First-principles data

When orthorhombic B₄CoSc (space group No. 55) is calculated with r2SCAN, the reflectance (450 nm) is 43 %, the reflectance (550 nm) is 42 %, the reflectance (633 nm) is 45 % and the reflectance (650 nm) is 45 %.
When tetragonal F₇K₂Mn₂Rb (space group No. 139) is calculated with r²SCAN+U, the mean Bader basin volume (Rb) is 23.0 Å³, the mean Bader basin volume (K) is 19.9 Å³, the mean Bader basin volume (Mn) is 9.6 Å³ and the mean Bader basin volume (F) is 15.5 Å³.
When tetragonal Ca₂Ge₃Pd₄Zn (space group No. 115) is calculated with r2SCAN, the mean Bader basin volume (Ca) is 13.9 Å³, the mean Bader basin volume (Pd) is 21.8 Å³, the mean Bader basin volume (Zn) is 15.1 Å³ and the mean Bader basin volume (Ge) is 18.9 Å³.
When rhombohedral CuScTe₂ (space group No. 160) is calculated with r²SCAN+rVV10, the distance to the next valence band is 0.00 eV.